Computed values

Task: estimate the r2SCAN+rVV10 result for the reaction O-H* + (O)2TiCl2* → (O)3TiCl* + HCl (later ligand exchange; following O-H* + TiCl4 → O-TiCl3* + HCl and then O-H* + O-TiCl3* → (O)2TiCl2* + HCl; the grafted Ti is bonded to two O and one OH of the surface) on α-Al2O3(0001), hydroxylated, 15.3 bridging OH groups/nm² (1.37 nm² cell) (remark: the saddle covers only part of the step).
Answer: H-Cl distance at the transition state (a bond that the reaction forms) 1.88 Å, O-H distance at the transition state (a bond that the reaction breaks) 1.05 Å, Ti-Cl distance at the transition state (a bond that the reaction breaks) 3.13 Å and lower bound on the transition state's imaginary frequency 59 cm-1

Q: What does r2SCAN+rVV10 give for the reaction O-H* + SiMe2Cl2 → O-SiMe2Cl* + HCl (first ligand exchange) on a-SiO2 surface with an areal OH density of 4.1 × 10¹⁴ cm⁻² (1.45 nm² cell) (remark: one patch of a glass that a learned potential made)?
A: The H-Cl distance at the transition state (a bond that the reaction forms) is 2.46 Å, the Si-O distance at the transition state (a bond that the reaction forms) is 2.05 Å, the H-O distance at the transition state (a bond that the reaction forms) is 1.52 Å, the O-H distance at the transition state (a bond that the reaction breaks, shorter of two) is 0.98 Å, the O-H distance at the transition state (a bond that the reaction breaks, longer of two) is 1.02 Å and the Si-Cl distance at the transition state (a bond that the reaction breaks) is 2.32 Å.